Computed values

## Ti2Zr2MoC5 (space group R3m, #160), Zr_Ti^{0} (site 2 of 2), 40-atom cell
HSEsol results
density of states within about 0.4 eV of the Fermi energy: 0.171 states/eV per atom

## RhAl3 (space group P42/mnm, #136), Rh_Al^{0} (8-fold site), 32-atom cell
DFT (PBEsol) results
density of states within about 0.4 eV of the Fermi energy: 0.253 states/eV per atom

## HfZrTi4N6 (space group P3m1), neutral N interstitial, 48-atom cell
DFT (PBEsol) results
density of states within about 0.4 eV of the Fermi energy: 0.364 states/eV per atom

## K2AuBr4 (space group P4/mmm, #123), V_Br^{0}, 28-atom cell
DFT (PBEsol) results
density of states within about 0.4 eV of the Fermi energy: 0.257 states/eV per atom